When a Cd-on-Al substitution in 211 MAX phase Ta2AlC (1 of 8 replaced) is calculated with DFT (r2SCAN), the DOS near E_F (about ±0.4 eV) is 0.302 states/eV per atom. We ran DFT (r2SCAN) on Ge4SeTe3 (Pm) (remark: doubtful) and found that its strong optical absorption onset E_onset at 10 μm⁻¹ is 0.596 eV. We ran DFT-PBEsol on a thin film exposing the (11-20) face of V2AlC (roughly 7 angstroms thick, using the ordered phase's crystallographic axes) and found that its DOS near E_F (about ±0.2 eV) is 0.752 states/eV per atom. When MgBePb2As4 (I-4) is calculated with hybrid DFT (HSE06), the calculated electronic band gap is 0.39 eV.